We ran optB88-vdW on InGa3P3Sb (Pmm2) (-2.4% uniaxial strain along [100]) and found that its volume is 24.4 Å^3/atom.
When Ti$_2$InC MAX phase is calculated with PBE, the volume is 15.2 Å^3/atom.
When ordered Sn$_{0.8}$Ge$_{0.2}$Se$_2$ (P$\bar{3}$m1, #164) (-1.2% uniaxial strain along [1-100]) is calculated with MACE-MPA-0+D3(BJ) (machine-learned potential), the volume is 24.8 Å^3/atom.
We ran PBE on MgZnW$_2$O$_8$ (P2, #3) (+1% biaxial strain in the (001) plane) and found that its volume is 11.5 Å^3/atom.